HSE06 hybrid DFT gives AgHg$_{2}$GaSe$_{4}$ in No. 121 a calculated direct band gap of 0.55 eV, a mass density of 6.81 g/cc and an E$_{compound}$ − E$_{competing}$ phases of 2 meV atom⁻¹.
HSE06 hybrid DFT gives Gd$_{2}$W$_{4}$O$_{15}$ in No. 2 a calculated direct band gap of 4.63 eV.